DFT results

formula  space group  case  functional  remark  surface energy [J/m²]
CoO3Te  Pnma, orthorhombic  (001)-oriented surface  r²SCAN+U+rVV10  -  0.6
CN2Na2  C2/m, monoclinic  (001)-oriented surface  DFT (r2SCAN)  -  0.4
NaTi2O4  Pnma  (001) surface  DFT (r2SCAN)  -  0.8
GeMn3Ti2  P63/mmc, hexagonal  (10-11)-oriented surface  DFT (r2SCAN)  -  2.0
Al5Ti3  P4/mmm, tetragonal  (104)-oriented surface  DFT (r2SCAN)  -  1.5
Ba2F5  Ibam, orthorhombic  (121)-oriented surface  r²SCAN+rVV10  -  0.5
NdPd3S4  Pm-3n  (111) surface  DFT (r2SCAN)  -  0.9
anhydrite (CaSO4)  Cmcm  (100) surface  DFT (r2SCAN)  -  0.3
La7O48Sb8ScTi8  P312, trigonal  (10-10)-oriented surface  DFT (r2SCAN)  may be polar  1.6
Sc4GaS2  Cmcm  (023) surface  DFT (r2SCAN)  -  1.1
Ga9Ru5Sm2  I4/mmm, tetragonal  (001)-oriented surface  DFT (r2SCAN)  -  1.6
Sn2Zr  Fddd, orthorhombic  (001)-oriented surface  DFT (r2SCAN)  -  1.3
BaO3Ta  Pm-3m, cubic  (111)-oriented surface  DFT (r2SCAN)  -  1.5
Sc2TaC3  Immm  (110) surface  DFT (r2SCAN)  -  1.9
SrNi2Ge2  I4/mmm  (105) surface, no spin  DFT (r2SCAN)  perhaps lowered by a distortion  1.0
Nb2O6Pd  C2/c, monoclinic  (100)-oriented surface  r²SCAN+U+rVV10  perhaps lowered by a distortion  0.8